r²SCAN gives Ba₃La₂Bi₃ (P4̄m2, no. 115) a density of states within about 0.2 eV of the Fermi energy of 1.137 states/eV per atom.
optB88-vdW gives HfTiO₄ (Pmn2₁, no. 31) (under 10 GPa) (remark: doubtful) a conduction-band effective mass of 1.49 m₀.
GGA-PBE gives In₃GaAl₂N₆ (P3m1, no. 156) a cell volume per atom of 13 A^3/atom.
r²SCAN predicts that TaNbAs₂ (Imm2, no. 44) has a cell volume per atom of 17 A^3/atom.
GGA-PBE gives InAlPAs (P3m1, no. 156) a lowest zone-center optical phonon frequency (negative if imaginary) of 67.43 1/cm.
PET-OMat-S (machine-learned potential) predicts that Ni₆CSi₂ (P6̄2m, no. 189) has an elastic modulus C44 of 132.5 GPa, a VRH Poisson's ratio of 0.329, a longitudinal wave speed cL in a polycrystal of 6.573 km s⁻¹, a S-wave velocity of the polycrystalline material of 3.315 km s⁻¹ and a θD from elastic constants of 511.1 K.
r2SCAN+rVV10 gives r-BN a lattice parameter a of 2.500 Å, a ρ of 2.340 g/cm3 and a mean NN distance of 1.444 Å. Experiment gives BN (R3m) a = 2.504, c = 10.01 Å (rhombohedral, hexagonal axes) and a density of 2.25 g/cm³ (rhombohedral).
GGA-PBEsol gives NbWV2O8 (Cmm2) (+2.4% biaxial strain in the (100) plane) a longest center-to-vertex distance in the V coordination polyhedron of 2.257 Å and a lattice strain Δd/d0 of the (100) planes of -1.181 %.
r²SCAN predicts that Al₂WMo (C2/m, no. 12) (biaxially strained by -2% in the (001) plane) has a density of states within about 0.2 eV of the Fermi energy of 0.495 states/eV per atom, an average Fermi velocity of 7.027 10⁵ m/s, a strain-induced change in total energy of 16.92 meV per atom and a ⟨σ∥⟩ (tension positive) of -8.992 GPa.
GGA-PBEsol gives In2GaAlO6 (P-6m2) (remark: without LO-TO splitting) a highest phonon wavenumber at q = 0 (without LO–TO splitting) of 718 1/cm.
REBO (force field) predicts that a nanosheet of MoS₂ (+1% in-plane uniaxial strain perpendicular to the shortest lattice vector) has a lowest zone-center optical phonon frequency (negative if imaginary) of 282.1 1/cm.
GGA-PBEsol gives Rb₄PtPdC₄ (P3̄m1, no. 164) (biaxially strained by -3% in the (0001) plane) a strain-induced change in total energy of 8.973 meV per atom and a ⟨σ∥⟩ (tension positive) of -1.939 GPa.